Calculations on HfMoN2 in P3m1 (-2.4% biaxial strain in the (0001) plane, other dimensions held) with PBEsol yield a DOS within ~0.4 eV of EF of 0.329 states/eV per atom, an energy relative to the unstrained structure of 28.20 meV per atom and a mean in-plane stress (negative in compression) of -18.38 GPa. With PBE+D3(BJ), we obtain for SnReS3Se in P3m1 a DOS within ~0.4 eV of EF of 0.424 states/eV per atom. Calculations on NbNiSi in P4222, tetragonal with LDA yield a DOS within ~0.4 eV of EF of 0.855 states/eV per atom. Calculations on PtNi3 in C2/m, monoclinic (ferromagnetic configuration) with PBE yield a DOS within ~0.4 eV of EF of 1.499 states/eV per atom, a spin polarisation of the electronic states near the Fermi level of -59.63 % and a maximum site-projected spin moment of 0.762 μB.